Calculated properties

Task: estimate the RPBE result for the (0 0 1) Zr21Sc15B4C36 surface [Cm] (remark: on the second side of (001), O next to Sc, H to C and Sc).
Answer: activation barrier Ea for H2O(ads) dissociation calculated with the RPBE functional 0.16 eV and DFT-RPBE transition state energy for dissociative chemisorption of H2O -0.30 eV